DFT results

Ta2BSe2 (space group #166), nanosheet, 2L | HISS | calculated bandgap energy 0.00 eV
Cu2CdGeSe2Te2 (space group Fmm2) | PET-MAD-S 1.6 (machine-learned potential) | formation enthalpy -0.31 eV per atom